NH3 adsorbed on Si(110), with one H on each top Si atom, coverage 0.80 per nm², intact by RPA+rSE@PBEsol//r2SCAN+rVV10 (remark: not checked against measurements) → adsorption energy, defined as E(adsorbate/surface) − E(surface) − E(free adsorbate) -0.16 eV
Cu(110) surface carrying 1.4 adsorbed sulfur atoms per nm², with no termination before adsorption, 0.72 nm² slab cell by rev-vdW-DF2//r2SCAN+rVV10 (remark: r2SCAN+rVV10 missed its lab check on level shifts) → electronic work function 4.90 eV, work-function difference, modified minus unmodified surface 0.17 eV
H/Si0.5Ge0.5(100)-(2×1) with two H per dimer, one on each atom, F atom (in F4S, which has no bond to the surface; bonded to S; F-S 1.56 Å; one of 2 alike) of reacted SF6 (split into F4S (with no bond to the surface) and 2 × F (on Si)), adsorbate coverage of 0.82 per nm² by PBEsol ΔSCF on r2SCAN+rVV10 geometries (remark: not checked against measurements; one random arrangement of the alloy; other products may be lower; less sure, as electrons probably drifted into a level that the hole pulls down; a charge-transfer final state, so the main line may lie higher) → F 1s binding energy shift relative to F bonded to S in gas-phase SF6 -2.27 eV
disordered RuO2 layer on Ru(0001), with 3.8 OH per nm² (a model of ruthenium's native oxide), tricarbonyl(trimethylenemethane)ruthenium adsorbed on a full inhibitor layer of acetic acid (bound by AcOH + OH* → C2H3O2* + H2O; 3.8 per nm²), in-plane cell area 1.57 nm² by r2SCAN+rVV10 (remark: not checked against measurements; one patch of a glass that a learned potential made) → molecular ΔE_ads (negative for binding) -0.87 eV